3C-SiC (F-43m), interstitial F, charge +1, no free-carrier scattering
functional: r²SCAN + T-matrix and Boltzmann transport
remark: this method missed its lab check on dopants that give free carriers; the defect's scattering is probably a little low; may not be converged in the phonon mesh; rough, as an atom is too loosely held to be harmonic
lattice thermal conductivity (LTC) with 1 × 10^17 defects/cm^3 at room temperature: 504 W/m-K
lattice thermal conductivity (LTC) with 1 × 10^18 defects/cm^3 at room temperature: 499 W/m-K
lattice heat conductivity for 1 × 10¹⁹ defects per cubic centimeter at room temperature: 456 W/m-K
κ$_{L}$ at room temperature with 1 × 10²⁰ defects/cm³: 308 W/m-K
phonon thermal conductivity at room temperature and a defect density of 1 × 10²¹ cm⁻³: 143 W/m-K